Relaxed structures from a DFT study of Be on Al's site at the Al core of the 30° Shockley partial in AlAs (F-43m)

They can include metastable forms and reference structures, such as a clean host or a free molecule. Learned potentials proposed many of the starting structures, and made any amorphous part.

The defect in the perfect supercell (Al287As288Be, charge +1), relaxed in r2SCAN:
576
Lattice="20.8685 -19.675 0 20.8685 19.675 0 0 0 16.0646" pbc="T T T"
As 20.868 -17.215 0
Al 23.187 -16.395 0.001
As 16.232 -13.938 0
As 23.187 -13.936 0.001
Al 18.551 -13.118 0.001
Al 25.506 -13.115 0.001
As 11.594 -10.659 0.001
As 18.55 -10.656 0.001
As 25.508 -10.656 0.002
Al 13.912 -9.839 0.001
Al 20.87 -9.837 0.002
As 13.912 -7.377 0.001
As 20.871 -7.377 0.002
Al 9.272 -6.56 0.001
Al 16.232 -6.557 0.001
Al 23.192 -6.56 0.002
As 9.274 -4.099 0
As 16.231 -4.096 0.001
As 23.19 -4.099 0.002
As 30.155 -4.11 -0.001
Al 4.635 -3.279 0
Al 11.592 -3.279 0.001
Al 18.551 -3.277 0.002
Al 25.511 -3.284 0.001
As 4.636 -0.82 0
As 11.592 -0.817 0.001
As 18.549 -0.815 0.001
As 25.508 -0.823 0.002
As 39.417 -0.821 -0.001
Al -0.002 -0.001 0
Al 6.954 0.001 0.001
Al 13.91 0.004 0.001
Al 20.869 0.002 0.001
Al 27.829 -0.008 0
As 6.955 2.461 0.001
As 13.91 2.466 0
As 20.867 2.462 0.001
As 27.826 2.455 0.001
As 34.782 2.453 0
Al 9.272 3.284 0.001
Al 16.228 3.288 0
Al 23.187 3.28 0.001
Al 30.145 3.27 0
Al 37.1 3.274 0
As 9.274 5.744 0.001
As 23.185 5.739 0
As 30.144 5.733 0.001
As 16.226 5.75 -0.002
Al 11.589 6.573 -0.001
Al 18.546 6.567 0
Al 25.504 6.557 0.001
Al 32.462 6.553 0.001
As 18.544 9.025 -0.002
As 25.504 9.017 0
Al 20.862 9.841 -0.001
Al 27.822 9.835 0
As 27.823 12.296 0
Al 23.18 13.117 -0.001
As 23.185 15.577 -0.001
Al 19.71 -16.396 2.008
As 19.71 -13.935 2.009
As 26.664 -13.936 2.009
Al 15.073 -13.119 2.009
Al 22.029 -13.116 2.009
As 15.072 -10.657 2.009
As 22.029 -10.656 2.01
As 28.984 -10.655 2.009
Al 17.392 -9.837 2.009
Al 24.349 -9.837 2.009
Al 31.304 -9.831 2.003
As 10.433 -7.379 2.008
As 17.392 -7.376 2.009
As 24.355 -7.378 2.008
As 31.308 -7.373 2.003
Al 12.752 -6.559 2.009
Al 19.712 -6.557 2.01
Al 26.68 -6.563 2.002
Al 33.64 -6.575 1.954
As 5.795 -4.1 2.008
As 12.752 -4.097 2.009
As 19.71 -4.096 2.01
As 26.671 -4.102 2.009
As 33.622 -4.106 2.002
Al 8.113 -3.28 2.009
Al 15.071 -3.277 2.009
Al 22.031 -3.279 2.01
Al 28.994 -3.291 2.002
Al 35.937 -3.288 2
As 1.158 -0.82 2.008
As 8.114 -0.819 2.008
As 15.07 -0.815 2.009
As 22.029 -0.819 2.01
As 28.989 -0.828 2.008
As 35.941 -0.823 2.007
Al 3.476 0 2.008
Al 10.431 0.002 2.009
Al 17.389 0.005 2.009
Al 24.349 -0.002 2.009
Al 31.311 -0.02 2
Al 38.258 -0.003 2.007
As 31.307 2.447 2.006
As 3.477 2.459 2.009
As 10.432 2.463 2.009
As 17.388 2.466 2.008
As 24.346 2.458 2.009
As 38.26 2.459 2.008
Al 5.795 3.28 2.009
Al 12.749 3.286 2.008
Al 19.708 3.284 2.009
Al 26.666 3.275 2.009
Al 33.623 3.271 2.007
As 12.749 5.747 2.007
As 19.706 5.743 2.007
As 26.665 5.736 2.009
As 33.623 5.735 2.008
Al 8.113 6.561 2.009
Al 15.063 6.578 2.002
Al 22.025 6.561 2.008
Al 28.983 6.553 2.009
As 15.059 9.04 1.993
As 22.024 9.02 2.007
As 28.983 9.015 2.008
Al 17.379 9.847 2.005
Al 24.343 9.837 2.008
Al 31.301 9.834 2.009
As 17.37 12.305 1.992
As 24.342 12.297 2.007
Al 19.691 13.118 2.001
Al 26.661 13.115 2.008
As 19.705 15.578 2.005
Al 22.023 16.396 2.007
As 20.868 -17.215 4.016
Al 23.187 -16.395 4.017
As 16.232 -13.936 4.017
As 23.187 -13.936 4.017
Al 18.551 -13.116 4.017
Al 25.505 -13.116 4.018
As 11.594 -10.659 4.017
As 18.551 -10.655 4.017
As 25.506 -10.657 4.018
Al 13.913 -9.839 4.017
Al 20.871 -9.836 4.018
Al 27.826 -9.839 4.017
As 13.913 -7.377 4.017
As 20.873 -7.376 4.017
As 27.829 -7.379 4.018
Al 9.272 -6.561 4.017
Al 16.232 -6.557 4.018
Al 23.194 -6.559 4.016
Al 30.151 -6.565 4.011
As 9.273 -4.099 4.016
As 16.231 -4.095 4.017
As 23.191 -4.099 4.018
As 30.147 -4.103 4.017
As 37.098 -4.098 4.014
Al 4.634 -3.28 4.016
Al 11.591 -3.279 4.017
Al 18.551 -3.276 4.018
Al 25.511 -3.284 4.017
Al 32.469 -3.291 4.01
As 4.636 -0.82 4.016
As 11.592 -0.817 4.017
As 18.549 -0.815 4.017
As 25.509 -0.823 4.017
As 32.466 -0.827 4.015
As 39.418 -0.819 4.016
Al -0.001 0 4.016
Al 6.953 0 4.017
Al 13.91 0.004 4.017
Al 20.869 0.002 4.018
Al 27.829 -0.008 4.016
Al 34.783 -0.006 4.014
As 6.954 2.459 4.017
As 13.909 2.465 4.016
As 20.867 2.462 4.017
As 27.827 2.454 4.017
As 34.783 2.457 4.016
Al 9.271 3.281 4.017
Al 16.227 3.289 4.015
Al 23.187 3.28 4.017
Al 30.146 3.269 4.015
Al 37.101 3.278 4.016
As 9.273 5.74 4.017
As 23.185 5.739 4.017
As 30.145 5.732 4.016
As 16.224 5.751 4.012
Al 11.59 6.564 4.017
Al 18.544 6.565 4.015
Al 25.504 6.557 4.017
Al 32.463 6.554 4.017
As 11.592 9.022 4.016
As 18.544 9.024 4.013
As 25.503 9.017 4.016
Al 13.91 9.845 4.012
Al 20.862 9.841 4.014
Al 27.822 9.834 4.017
As 13.905 12.304 4.002
As 20.858 12.3 4.011
As 27.822 12.295 4.016
Al 16.224 13.114 4.01
Al 23.179 13.117 4.014
As 23.184 15.576 4.015
Al 18.546 16.395 4.014
Al 19.71 -16.395 6.025
As 19.71 -13.935 6.025
As 26.664 -13.936 6.026
Al 15.073 -13.118 6.025
Al 22.029 -13.116 6.026
As 15.073 -10.656 6.025
As 22.029 -10.656 6.026
As 28.984 -10.657 6.026
Al 17.392 -9.836 6.026
Al 24.349 -9.838 6.026
As 10.433 -7.379 6.024
As 17.393 -7.375 6.025
As 24.351 -7.378 6.027
As 31.304 -7.377 6.026
Al 12.752 -6.559 6.025
Al 19.714 -6.557 6.026
Al 26.671 -6.562 6.027
Al 33.625 -6.562 6.024
As 5.794 -4.1 6.024
As 12.752 -4.097 6.025
As 19.711 -4.096 6.026
As 26.669 -4.102 6.027
As 33.623 -4.1 6.025
Al 8.112 -3.28 6.024
Al 15.071 -3.276 6.025
Al 22.032 -3.279 6.026
Al 28.99 -3.287 6.026
Al 35.941 -3.283 6.024
As 1.158 -0.819 6.024
As 8.113 -0.82 6.024
As 15.07 -0.815 6.025
As 22.029 -0.819 6.026
As 28.988 -0.825 6.026
As 35.942 -0.821 6.024
Al 3.476 0 6.024
Al 10.431 0.001 6.025
Al 17.389 0.007 6.025
Al 24.349 -0.002 6.026
Al 31.307 -0.01 6.024
Al 38.259 -0.001 6.024
As 3.477 2.459 6.025
As 10.432 2.461 6.025
As 17.386 2.469 6.025
As 24.347 2.458 6.025
As 31.306 2.453 6.025
As 38.26 2.46 6.024
Al 5.795 3.279 6.025
Al 12.749 3.283 6.025
Al 19.707 3.284 6.025
Al 26.667 3.274 6.026
Al 33.624 3.274 6.025
As 12.749 5.743 6.025
As 19.704 5.744 6.024
As 26.665 5.735 6.025
As 33.623 5.737 6.025
Al 8.113 6.559 6.026
Al 15.067 6.566 6.025
Al 22.024 6.561 6.024
Al 28.985 6.551 6.025
As 15.067 9.026 6.024
As 22.023 9.021 6.024
As 28.984 9.013 6.024
Al 10.435 9.838 6.025
Al 17.385 9.842 6.024
Al 24.342 9.838 6.024
Al 31.302 9.834 6.025
As 17.385 12.301 6.023
As 24.34 12.297 6.023
Al 19.703 13.118 6.023
Al 26.659 13.115 6.024
As 19.707 15.578 6.023
Al 22.025 16.396 6.024
As 20.869 -17.215 8.033
Al 23.187 -16.395 8.033
As 16.232 -13.936 8.033
As 23.187 -13.936 8.034
Al 18.552 -13.116 8.034
Al 25.506 -13.116 8.034
As 11.594 -10.659 8.033
As 18.551 -10.655 8.033
As 25.507 -10.657 8.035
Al 13.913 -9.838 8.033
Al 20.871 -9.836 8.035
Al 27.826 -9.838 8.036
As 13.913 -7.377 8.033
As 20.873 -7.376 8.035
As 27.83 -7.379 8.036
Al 9.272 -6.56 8.032
Al 16.232 -6.557 8.033
Al 23.195 -6.559 8.037
Al 30.152 -6.564 8.041
As 9.273 -4.099 8.032
As 16.231 -4.095 8.033
As 23.191 -4.099 8.035
As 30.148 -4.102 8.036
As 37.098 -4.098 8.034
Al 4.634 -3.28 8.032
Al 11.591 -3.279 8.033
Al 18.551 -3.276 8.034
Al 25.512 -3.283 8.037
Al 32.469 -3.291 8.04
As 4.636 -0.82 8.032
As 11.592 -0.817 8.033
As 18.549 -0.814 8.033
As 25.509 -0.823 8.035
As 32.466 -0.826 8.034
As 39.418 -0.819 8.032
Al -0.001 0 8.033
Al 6.953 0 8.033
Al 13.91 0.004 8.033
Al 20.869 0.002 8.034
Al 27.829 -0.007 8.036
Al 34.784 -0.006 8.034
As 6.954 2.46 8.033
As 13.909 2.466 8.034
As 20.867 2.462 8.033
As 27.827 2.454 8.034
As 34.783 2.457 8.033
Al 9.272 3.281 8.033
Al 16.227 3.289 8.035
Al 23.187 3.28 8.033
Al 30.147 3.269 8.035
Al 37.101 3.278 8.033
As 9.273 5.741 8.034
As 23.185 5.739 8.032
As 30.145 5.732 8.034
As 16.224 5.751 8.037
Al 11.59 6.564 8.034
Al 18.545 6.565 8.034
Al 25.504 6.557 8.033
Al 32.463 6.554 8.033
As 11.592 9.023 8.035
As 18.544 9.024 8.034
As 25.504 9.017 8.031
Al 13.911 9.846 8.037
Al 20.862 9.842 8.033
Al 27.822 9.834 8.032
As 13.906 12.304 8.046
As 20.859 12.3 8.035
As 27.822 12.295 8.031
Al 16.225 13.115 8.036
Al 23.179 13.117 8.033
As 23.184 15.576 8.032
Al 18.547 16.395 8.033
Al 19.71 -16.395 10.041
As 19.71 -13.935 10.041
As 26.664 -13.936 10.042
Al 15.073 -13.119 10.041
Al 22.029 -13.116 10.042
As 15.072 -10.657 10.041
As 22.03 -10.656 10.042
As 28.985 -10.655 10.044
Al 17.392 -9.837 10.042
Al 24.35 -9.837 10.044
Al 31.304 -9.831 10.047
As 10.433 -7.379 10.04
As 17.392 -7.375 10.041
As 24.356 -7.377 10.045
As 31.309 -7.373 10.05
Al 12.752 -6.559 10.041
Al 19.712 -6.557 10.042
As 5.795 -4.099 10.04
As 12.752 -4.097 10.041
As 19.71 -4.096 10.041
As 26.672 -4.102 10.045
As 33.622 -4.106 10.048
Al 8.113 -3.28 10.04
Al 15.071 -3.277 10.041
Al 22.031 -3.279 10.043
Al 35.937 -3.287 10.047
As 1.158 -0.819 10.041
As 8.114 -0.819 10.041
As 15.071 -0.815 10.041
As 22.029 -0.819 10.041
As 28.989 -0.827 10.044
As 35.942 -0.822 10.042
Al 3.476 0 10.041
Al 10.432 0.002 10.041
Al 17.39 0.005 10.041
Al 24.349 -0.002 10.043
Al 31.311 -0.019 10.049
Al 38.258 -0.002 10.041
As 31.307 2.447 10.044
As 3.477 2.46 10.041
As 10.432 2.463 10.042
As 17.388 2.467 10.041
As 24.347 2.458 10.041
As 38.26 2.46 10.041
Al 5.795 3.28 10.041
Al 12.749 3.287 10.042
Al 19.708 3.284 10.041
Al 26.666 3.275 10.042
Al 33.623 3.272 10.042
As 12.749 5.748 10.044
As 19.706 5.743 10.041
As 26.665 5.736 10.041
As 33.623 5.735 10.041
Al 8.114 6.562 10.043
Al 15.063 6.578 10.047
Al 22.025 6.561 10.04
Al 28.984 6.553 10.041
As 22.024 9.02 10.04
As 28.983 9.015 10.04
Al 17.379 9.848 10.042
Al 24.343 9.838 10.04
Al 31.302 9.834 10.041
As 24.343 12.297 10.04
Al 19.692 13.118 10.045
Al 26.661 13.115 10.04
As 19.706 15.578 10.041
Al 22.024 16.396 10.04
Al 26.681 -6.563 10.052
Al 33.641 -6.575 10.094
Al 28.995 -3.291 10.05
As 15.059 9.04 10.055
As 17.371 12.305 10.054
As 20.868 -17.215 12.049
Al 23.187 -16.395 12.05
As 16.232 -13.937 12.049
As 23.188 -13.936 12.05
Al 18.551 -13.117 12.05
As 11.594 -10.659 12.049
As 18.551 -10.656 12.049
Al 13.913 -9.839 12.049
As 13.913 -7.377 12.049
As 20.871 -7.376 12.05
Al 9.273 -6.56 12.049
Al 16.232 -6.557 12.05
As 9.274 -4.098 12.048
As 16.231 -4.095 12.049
Al 4.635 -3.279 12.048
Al 11.592 -3.279 12.049
Al 18.551 -3.277 12.05
As 4.636 -0.819 12.048
As 11.592 -0.816 12.049
As 18.549 -0.815 12.049
As 39.418 -0.82 12.048
Al -0.002 0 12.049
Al 6.954 0.001 12.049
Al 13.91 0.004 12.049
Al 20.87 0.002 12.05
As 6.955 2.462 12.049
As 13.91 2.467 12.049
As 20.868 2.462 12.049
As 27.826 2.455 12.05
As 34.782 2.454 12.05
Al 9.272 3.284 12.05
Al 16.228 3.289 12.05
Al 23.187 3.28 12.049
Al 30.145 3.27 12.05
Al 37.1 3.275 12.049
As 23.186 5.739 12.048
As 30.144 5.733 12.049
Al 18.546 6.567 12.049
Al 25.505 6.557 12.049
Al 32.462 6.554 12.049
As 18.544 9.025 12.049
As 25.504 9.017 12.048
Al 20.862 9.842 12.048
Al 27.823 9.835 12.048
As 20.862 12.3 12.049
As 27.823 12.296 12.048
Al 23.181 13.117 12.048
As 23.185 15.577 12.048
Al 18.54 16.393 12.049
Al 25.506 -13.115 12.051
As 25.508 -10.656 12.051
Al 20.871 -9.837 12.051
Al 27.828 -9.834 12.056
As 27.848 -7.376 12.058
Al 23.193 -6.559 12.052
Al 30.187 -6.578 12.095
As 23.19 -4.099 12.05
As 30.156 -4.109 12.054
As 37.095 -4.101 12.054
Al 25.512 -3.284 12.053
Al 32.492 -3.325 12.093
As 25.508 -0.822 12.05
As 32.47 -0.846 12.056
Al 27.829 -0.007 12.052
Al 34.78 -0.012 12.053
As 9.274 5.745 12.05
As 16.226 5.75 12.05
Al 11.59 6.574 12.051
As 11.594 9.033 12.056
Al 13.899 9.904 12.06
Al 16.168 13.106 12.06
As 13.84 12.356 12.17
Al 19.707 -16.399 14.057
As 19.708 -13.938 14.057
As 26.669 -13.931 14.058
Al 15.073 -13.119 14.057
Al 22.028 -13.117 14.058
As 15.072 -10.657 14.057
As 22.028 -10.657 14.058
As 28.999 -10.642 14.059
Al 17.392 -9.837 14.058
Al 24.348 -9.838 14.059
Al 31.312 -9.776 14.058
As 10.434 -7.379 14.057
As 17.392 -7.376 14.057
As 24.352 -7.378 14.059
As 31.447 -7.326 14.059
Al 12.752 -6.559 14.058
Al 19.712 -6.557 14.058
Al 26.676 -6.565 14.059
Be 33.618 -6.571 14.055
As 33.627 -4.25 14.058
As 5.795 -4.099 14.056
As 12.752 -4.097 14.057
As 19.71 -4.096 14.058
As 26.671 -4.103 14.059
Al 8.113 -3.28 14.057
Al 15.071 -3.277 14.057
Al 22.031 -3.279 14.059
Al 28.996 -3.293 14.059
Al 35.89 -3.317 14.056
As 1.159 -0.818 14.056
As 8.114 -0.819 14.057
As 15.071 -0.815 14.057
As 22.029 -0.819 14.058
As 28.988 -0.827 14.058
As 35.935 -0.841 14.056
Al 3.477 0.002 14.057
Al 10.432 0.002 14.057
Al 17.39 0.005 14.057
Al 24.349 -0.002 14.058
Al 31.311 -0.016 14.057
Al 38.251 -0.012 14.056
As 3.479 2.461 14.057
As 10.432 2.464 14.057
As 17.388 2.467 14.057
As 24.347 2.458 14.057
As 31.305 2.45 14.057
As 38.257 2.453 14.057
Al 5.797 3.284 14.058
Al 12.749 3.287 14.057
Al 19.708 3.284 14.057
Al 26.666 3.275 14.058
Al 33.623 3.272 14.057
As 12.75 5.749 14.057
As 19.706 5.743 14.056
As 26.665 5.736 14.057
As 33.622 5.736 14.057
Al 8.119 6.572 14.058
Al 15.065 6.578 14.057
Al 22.025 6.561 14.057
Al 28.984 6.553 14.057
As 15.06 9.037 14.056
As 22.024 9.02 14.056
As 28.983 9.015 14.057
Al 24.343 9.838 14.056
Al 31.302 9.834 14.057
Al 17.378 9.85 14.056
As 17.378 12.307 14.055
As 24.343 12.297 14.056
Al 19.694 13.118 14.055
Al 26.661 13.116 14.056
As 19.707 15.578 14.055
Al 22.024 16.396 14.056
As 13.839 12.356 15.943
Al 30.186 -6.579 16.022
Al 32.491 -3.325 16.021
Al 16.168 13.106 16.05
Al 27.828 -9.834 16.062
As 27.847 -7.376 16.061
As 37.095 -4.102 16.058
As 32.47 -0.847 16.058
Al 34.78 -0.013 16.06
As 11.594 9.032 16.059
Al 13.898 9.903 16.052
As 20.862 12.3 16.062
Al 18.539 16.392 16.062
